Simulation summary

HSE06 run on Sr3Al2Si2 (space group Immm), (010) surface, 9.5 Å film finished: work function Φ = 3.23 eV
MS-PBEl run on In₃PdRu₂Sc₃(10-10) surface (space group P-62m, no. 189), 13.2 Å slab finished: work function Φ = 3.71 eV
HSE03 run on Nb₂TaW₃(110) surface (space group P4/mmm, no. 123), 9.1 Å slab finished: work function Φ = 4.77 eV
LDA run on NbCu2 (space group I4/mmm), (100) surface, 5.4 Å film finished: work function Φ = 4.61 eV
r2SCAN+rVV10 run on NiBiTe (space group P3m1), (11-20) surface, 4.0 Å film finished: work function Φ = 4.69 eV
r²SCAN run on PSe₂Y₃, thin (10-10)-oriented layer, slab thickness ca. 14 Å, Miller indices {211} in the underlying cubic lattice, In substitution at the outermost Y positions finished: work function Φ = 4.16 eV
GGA-PBEsol run on SbSc₂Te(11-20) surface (space group P6₃/mmc, no. 194), 6.1 Å slab finished: work function Φ = 3.87 eV
r2SCAN+rVV10 run on HfCoSi2 (space group Cmcm), (001) surface, 13.6 Å film finished: work function Φ = 4.54 eV
HSE06 run on Al₃Hf₃Ir₂Rh(10-10) surface (space group P-62m, no. 189), 18.6 Å slab finished: work function Φ = 4.18 eV
GGA-PBEsol run on C₃OTi₄(11-20) surface (space group R-3m, no. 166), 7.6 Å slab finished: work function Φ = 3.55 eV
rev-vdW-DF2 run on ZrNbRu2 (space group Fm-3m), (110) surface, 9.0 Å film finished: work function Φ = 4.45 eV
LDA run on Ge₂NiZr₂(010) surface (space group C2/m, no. 12), 7.9 Å slab finished: work function Φ = 4.34 eV
r²SCAN run on SrTl₃, thin (111)-oriented layer, thickness ~8 Å, Ba replacing the outermost Sr atoms finished: work function Φ = 2.77 eV
PBEsol+SOC run on Ca₃Mg₄Y₂, thin (0001)-oriented layer, thickness ≈ 10 Å, indices referred to the ordered cell, Na substituted for the outermost Ca finished: work function Φ = 2.74 eV
r²SCAN run on HfZrS2Te2, neutral Te vacancy (next to 2 Hf and 1 Zr) in a sheet, 36-atom cell finished: work function Φ = 4.78 eV
GGA-PBEsol run on K2OsBr6 (space group C2/m), (110) surface, 11.7 Å film finished: work function Φ = 5.20 eV
BLYP run on CuMnZr₂(110) surface (space group P4/mmm, no. 123), 9.0 Å slab finished: work function Φ = 3.66 eV
mBEEF run on AgCaLaMg(110) surface (space group P4mm, no. 99), 8.0 Å slab finished: work function Φ = 3.10 eV
vdW-DF-cx run on Ir6Al2B (space group Fm-3m), (111) surface, 13.6 Å film finished: work function Φ = 5.12 eV
HSE06 run on AgInNi₂(10-10) surface (space group P-3m1, no. 164), 5.8 Å slab finished: work function Φ = 4.01 eV
r²SCAN run on CuNiTa(11-20) surface (space group P-6m2, no. 187), 10.3 Å slab finished: work function Φ = 4.78 eV
r²SCAN run on Mo₅V₂(001) surface (space group C2/m, no. 12), 13.6 Å slab finished: work function Φ = 3.71 eV
r2SCAN+D3(BJ)+SOC run on MgPt3 (space group Pm-3m), (111) surface, 11.3 Å film finished: work function Φ = 4.87 eV
BEEF-vdW run on CoCu₅Sn₆(11-20) surface (space group R-3, no. 148), 7.0 Å slab finished: work function Φ = 4.38 eV
r2SCAN+SOC run on Ga₃TaV₄(010) surface (space group Immm, no. 71), 10.3 Å slab finished: work function Φ = 4.96 eV
HSEsol run on ThIrSi3 (space group I4mm), (100) surface, 8.5 Å film finished: work function Φ = 4.16 eV
GGA-PBEsol run on Ru3CoAl4, (100) film, about 8 Å thick ({110} on the underlying cubic axes), with Si for the outermost Al finished: work function Φ = 4.92 eV
HSE12s run on Cu₂Pt(001) surface (space group I4₁/amd, no. 141), 11.1 Å slab (remark: doubtful) finished: work function Φ = 5.25 eV
GGA-PBEsol run on CuHfSi₂(100) surface (space group P4/nmm, no. 129), 5.5 Å slab finished: work function Φ = 4.42 eV
r²SCAN run on AuBiSn(11-20) surface (space group P3m1, no. 156), 6.3 Å slab finished: work function Φ = 4.36 eV
rev-vdW-DF2 run on Ge₆Nb₂Ta(001) surface (space group C222, no. 21), 20.2 Å slab finished: work function Φ = 4.41 eV
r²SCAN run on NbPd, (101) film, about 9 Å thick ({111} on the underlying cubic axes), with Mn for the outermost Nb finished: work function Φ = 4.14 eV